Simulation summary

* IrSiSe [P21/c]: r2SCAN+rVV10 K0 162 GPa
* AgRh2Ir3Sb4Te8 [P-3]: r2SCAN+rVV10 K0 111 GPa
* rhombohedral lanthanum aluminum sulfide (La9Al5S21) [R3]: r2SCAN K0 59 GPa
* tetragonal thorium tin sulfide (Th3Sn2S3) [I4/mmm]: r2SCAN+rVV10 K0 97 GPa